DFT results

Calculations on Cu6Se3SCl4 (No. 146) with PBEsol yield a calculated band gap of 0.00 eV.

Calculations on a slab model of the (0001) surface of VSn2 (about 7 Å thick, with Ge for the outermost Sn) with PBEsol yield a calculated band gap of 0.00 eV.

Calculations on a (100) film of Pd5Au7 (about 13 Å thick ({10-12} on the underlying hexagonal axes), with Cd for the outermost Au) with HSE06 yield a calculated band gap of 0.00 eV.

Calculations on In2GaSb3 (No. 12) with PBEsol yield a calculated band gap of 0.00 eV.

Calculations on an isolated sheet of SnTeS4 (No. 12) (3 layers) with HSE12 yield a calculated band gap of 1.50 eV.

With HSE06, we obtain for a slab model of the (001) surface of Ti3Ni (about 8 Å thick) a calculated band gap of 0.00 eV.

Calculations on a (111)-oriented surface of BaBi3 (No. 221) (5.8 Å film) with HISS yield a calculated band gap of 0.00 eV.

With r2SCAN+SOC, we obtain for the (110) surface of Hf3MoRu2 (P4/mmm) (11.4 Å film) a calculated band gap of 0.00 eV.